Calculated properties

1. atomic H adsorbed on fluorinated hexagonal La2O3(0001), with 15.0 F per nm², coverage 0.83 per nm²: r²SCAN+rVV10 (remark: one of several forms of this termination; the surface is metastable, as it has a lower form) shortest bond from adsorbate H to surface La 2.54 Å, shortest bond from adsorbate H to surface O 0.99 Å